Cr1 La1 Mo1 O6 (C2/c) | r²SCAN+U | highest magnetic moment on any atom: 2.29 Bohr magnetons | μ_0M_s: 0.00 T | energy gain of the FM state over the most stable alternative spin configuration: -47.7 meV per magnetic atom
C2 Cl2 Sc2 Zr1 (R-3m) | r²SCAN+rVV10 | rigidity modulus: 42 GPa | modulus of elasticity in tension: 104 GPa
H2 In1 Rb1 (Cmcm) | HSE06 | computed E_gap: 1.49 eV
Ag1 K1 O2 (Cmcm) | r2SCAN | K_0: 35 GPa
H3 Lu1 Rh1 (P4/nmm) | r2SCAN | cell volume per atom: 9.4 Å^3/atom
Ag2 B1 Rb1 S3 (Pmmn) | r2SCAN | computed E_gap: 1.42 eV
Ba2 Be2 Hf1 O6 (R-3m) | r2SCAN | calculated density: 6.41 g/cm3 | formation energy ΔE_cp relative to the most competing phases: 29 meV/atom | atomization energy per atom: 6.42 eV atom⁻¹
K2Pb(CO3)2 (R-3m) | r2SCAN | net magnetic moment μ: 0.00 μB/atom
Bi2 I5 Li11 (R3m) | r²SCAN+rVV10 | cell volume per atom: 27.6 Å^3/atom
Cs2ZrF6 (caesium hexafluorozirconate) (Fm-3m) | r2SCAN | rigidity modulus: 5 GPa | modulus of elasticity in tension: 14 GPa
Li4BeTeBr4 (P3m1) | r2SCAN | cell volume per atom: 21.4 Å^3/atom
In1 La1 S3 (Pnma) | r²SCANh | net magnetic moment μ: 0.00 μB/atom
ScCo3BeB (P6/mmm) | r2SCAN | rigidity modulus: 68 GPa | modulus of elasticity in tension: 178 GPa
Bi2 Cd1 Cs4 (P42/mnm) | r²SCAN+rVV10 | E_f: -0.46 eV atom⁻¹
Ba3 Ho4 O9 (R3), U: 5, valence: 3 | r²SCAN+U, with Ho³⁺ and U = 5 eV | r2SCAN+U energy of the highest occupied 4f state: -1.8 eV | lowest empty 4f level in r2SCAN+U: 5.7 eV
NaReO4 (sodium rhenate(VII)) (I41/a) | r2SCAN | rigidity modulus: 16.2 GPa | modulus of elasticity in tension: 42 GPa
CaGeB3 (P2/m) | PBE | K_0: 101 GPa
Cd1 Cs1 P7 (P321) | HSE06 | computed E_gap: 2.80 eV
spinel mercury chromite | r²SCAN+U | calculated density: 7.44 g/cm3 | formation energy ΔE_cp relative to the most competing phases: 9 meV/atom [experiment: density 7540 kg/m³ (cubic F)]
2H-tin(IV) sulfide | HSE06 | computed E_gap: 2.32 eV [experiment: band gap 2.22 eV (single crystal, n-type, grown by chlorine vapor transport)]
WBe3B2 (P6/mmm) | r2SCAN | E_f: 0.02 eV atom⁻¹
KAsF6 (potassium hexafluoroarsenate(V)) (R-3) | HSE06 | E_f: -2.55 eV atom⁻¹
Fe1 N3 Sr3 (P63/m) | r2SCAN | net magnetic moment μ: 0.00 μB/atom
MnIBr (Pmn21) | r2SCAN | maximum altermagnetic splitting ΔE_max: 0.25 eV | mean altermagnetic spin-splitting energy ⟨ΔE⟩: 0.061 eV | energy gain of the most stable altermagnetic configuration over the lowest non-altermagnetic one: 15.7 meV per magnetic atom
BeP2 (beryllium diphosphide) (I41/amd) | r2SCAN | cell volume per atom: 15.7 Å^3/atom
Na2C2 (I4/mmm) | r2SCAN | calculated density: 1.53 g/cm3 [experiment: Na2C2 (tetragonal, I41/acd): density 1.575 g/cm³]
NiB2O4 (nickel(II) metaborate) (C2/c) | PBE+U | cell volume per atom: 8.0 Å^3/atom
F6 Fe2 He1 (Fm-3m) | r²SCAN+U fit to orders, Monte Carlo | Néel temperature T_N from a fit to the energies of magnetic orderings: 462 K
SbAsO3 (P21/c) | r2SCAN | E_f: -1.35 eV atom⁻¹
Cs3 Cu2 O4 (Cmcm) | r²SCAN+rVV10 | computed minimum direct band gap: 0.66 eV
AgNiCl3 (R-3) | r2SCAN | E_f: -0.87 eV atom⁻¹
BiTeBr (bismuth telluride bromide) (P3m1) | r²SCAN with spin-orbit coupling | r2SCAN spin splitting at the valence band maximum: 161 meV | Rashba parameter at the VBM (r2SCAN): 2.06 eV Å | r2SCAN share of the spin texture along one axis near the VBM: 50 % | r2SCAN overall share of valence-band-edge spins along a single axis: 50 % | CBM spin splitting (r2SCAN): 129 meV